Calculated properties

GaP [F-43m, no. 216] (in shear on (111) along [11-2], other stresses relaxed) was studied in DFT (r2SCAN), where its shortest Ga–P bond length at peak stress among bonds present in the unstrained crystal equals 2.35 Å and its largest separation of initially neighbouring gallium and phosphorus atoms at the highest stress reached equals 2.46 Å.